Within harmonic transition-state theory on r2SCAN+rVV10//rev-vdW-DF2, HCOOH* dissociation to COOH* + H* on Cl/Rh(211) with 5.6 Cl atoms/nm² (A = 1.07 nm²) (remark: the same calculation in rev-vdW-DF2 missed its lab check on clean surfaces' barriers; the barrier may be too high, as the path starts above the reactants' lowest state; the slab's lower magnetic state isn't used) is found to have a log10(kf/s⁻¹) at 200 °C of 6.9, a log10(kf/s⁻¹) at 300 °C of 7.8 and a log10(kf/s⁻¹) at 400 °C of 8.4.
the F-43m phase of GaSb with Si-for-Ga substitution at 6.25% of the Ga positions (doping level 1.1×10²¹ cm⁻³) (without spin-orbit coupling, r2SCAN+rVV10 cell size and shape kept as before doping, periodically spaced neutral dopants) was studied in LAK on r2SCAN geometries (remark: the same calculation in HSE06 missed its lab check), where its computed doping-induced band gap change between the host-like band edges equals -0.095 eV.
An O atom (bonded to 2 Ga and 2 Zn; 3.47 Å from the defect) at interstitial H (charge -1; as H on metal; nearest metals Zn at 1.7 Å, Zn at 1.7 Å, Ga at 3.1 Å, Ga at 3.2 Å and Ga at 3.4 Å) in amorphous GaZnO_x (Ga/Zn = 1/1) was studied in DFT-r2SCAN (remark: such values missed their lab check; a learned potential made the glass; usually not the lowest form at this charge), where its ¹⁷O quadrupolar coupling constant C_Q equals -3.36 MHz and its asymmetry ηQ of the quadrupole coupling tensor equals 0.38.
The etch step (*Ge)GeF3 + H2O(g) → *GeH + GeF3(OH)(g) (H2O breaking the last Ge-Ge back bond) on Ge(111), with one H on each top Ge atom (1.25 nm² cell) was studied in transition-state theory on HSE06-D3(BJ)//r2SCAN+rVV10 (remark: r2SCAN+rVV10 missed its lab check on barriers), where its log10(r/s⁻¹) for barrier crossing per vacant site from the gas at 1 Torr and 25 °C equals -30.7, its log10(r/s⁻¹) for barrier crossing per vacant site from the gas at 1 Torr and 250 °C equals -16.5, its log10(r/s⁻¹) for barrier crossing per vacant site from the gas at 1 Torr and 600 °C equals -8.8, its common logarithm of the rate coefficient in s⁻¹ for crossing the barrier from the adsorbed state at 25 °C equals -24.4 and its common logarithm of the rate coefficient in s⁻¹ for crossing the barrier from the adsorbed state at 250 °C equals -8.8.
Within optB88-vdW//rev-vdW-DF2, cyclo[CH(SiCl2)CHCHCHCH](ads) → cyclo[CH(SiCl)CHCHCHCH](ads) + Cl(ads) over Si-terminated Mo5Si3 (110) (remark: not checked against measurements) is found to have a reaction energy with each species adsorbed separately of -0.33 eV.
A Nb–Zr defect pair (Nb_Hf–Zr_Hf) in monoclinic hafnium oxide (charge -1, spin 1, about C1 symmetry, nucleus: O with 3 Hf at 2.13 to 2.21 Å and 1 Nb at 2.22 Å, 2.22 Å from the atom with the most spin) was studied in DFT-HSE06, where its ¹⁷O A_iso equals 1.48 MHz, its ¹⁷O anisotropic hfi parameter (A∥ − a)/2 equals -1.66 MHz, its CQ(¹⁷O) equals -0.78 MHz, its asymmetry of the EFG tensor equals 0.13, its Voronoi atomic spin population ρ equals 0.062 electrons and its atomic p spin population ρp (PAW sphere) equals 0.011 electrons.
Within r2SCAN+rVV10 with HSE06 band edges, a substitutional Ir impurity at the Ge site (Ir_Ge) in triclinic Ge4Se3S (P-1) (ordered alloy, 2i, first shell of 1 S plus 2 Se averaging 2.53 Å, optimal growth conditions for this defect, elemental-referenced chemical potentials -1.48 eV for Ir and 0 eV for Ge) (remark: not checked against measurements) is found to have a formation energy E_f of the defect with charge +1 for a Fermi level at the top of the valence band of 1.94 eV, a formation energy E_f of the defect with charge 0 for a Fermi level at the top of the valence band of 2.50 eV, a formation energy E_f of the defect with charge -1 for a Fermi level at the top of the valence band of 3.23 eV, a formation energy E_f of the defect with charge -2 for a Fermi level at the top of the valence band of 4.28 eV, a formation energy E_f of the defect with charge -3 for a Fermi level at the top of the valence band of 5.43 eV and a formation energy with the Fermi level at midgap of 2.50 eV.
Within r2SCAN molecular dynamics, one impact of a neutral 15 eV Ar atom on hydrogen-terminated silicon (100) in the 2×1 reconstruction (one H at each end of every dimer) (0° incidence, aimed 0.1 Å from the midpoint of the widest opening between the uppermost atoms, line of flight 1.91 Å from a Si atom lying 1.2 Å beneath the top and 0.15 Å from another Si atom lying 2.5 Å beneath the top, T_slab = 0 K, depths below the topmost host atom (negative above)) (remark: one trajectory, not a mean) is found to have a potential energy gained by the system at time 490.3 fs of 3.67 eV and a potential energy gained by the system at time 532.1 fs of 5.59 eV.
A Zn atom (bonded to 4 O at 1.92 to 2.10 Å) (the higher in coupling of 2 such) in amorphous GaZnO_x (Ga/Zn = 1/2) (pristine structure from quench run 6) was studied in LAK on r2SCAN geometries (remark: such values missed their lab check; a learned potential made the glass), where its electric quadrupole interaction constant C_Q(⁶⁷Zn) equals 18.9 MHz.
Within HSE06 on r2SCAN+rVV10 geometries, Al/Nb co-doped tetragonal HfO2 (P42/nmc) with 6.25% Al and 6.25% Nb on the cation sites (in-plane lattice fixed to the polar phase's (001) plane at -2% biaxial strain, most stable orientation of this phase, one Hf28Al2Nb2O64 special quasirandom structure) (remark: not checked against measurements; the tetragonal cell is distorted, and is tetragonal only on average) is found to have a highest occupied electronic level measured from that of the polar Pca2_1 film, with energies lined up at the anions of -0.19 eV and a lowest unoccupied level relative to that of the polar Pca21 film, aligned at the anions of 0.01 eV.
Those unreacted O-H bonds that were held in place (2 per cell) around the step Mg-O-H* + HfCl4 → Mg-O-HfCl3* + HCl (earlier: MgCp2 binds at O-H and loses Cp as CpH, then H2O replaces the grafted group's Cp with OH, releasing CpH) on α-cristobalite SiO2(101) with 4.9 single silanols per nm² (1.6 nm² cell) was studied in finite-field PBEsol (remark: not checked against measurements; other bonds also changed, which the equation doesn't show; each bond is taken as a local mode), where its pre-reaction IR intensity summed over their stretching modes, with the field perpendicular to the surface equals 10 km/mol.
Within r2SCAN+rVV10, Hf(NEtMe)4 adsorbed on bare TiN(111), ending in Ti (0.68 intact molecules per nm²) (remark: the slab's magnetism is unchecked; the slab's magnetism is probably much exaggerated; at best metastable, as a reacted form is lower in r2SCAN+rVV10) is found to have a minimum C-Ti distance between adsorbate C and surface Ti of 2.67 Å, a minimum N-Ti distance between adsorbate N and surface Ti of 2.26 Å, a minimum H-Ti distance between adsorbate H and surface Ti of 2.10 Å, a maximum change in Hf–N bond length upon adsorption of 0.179 Å, a maximum change in C–H bond length upon adsorption of 0.032 Å and a maximum change in C–N bond length upon adsorption of 0.026 Å.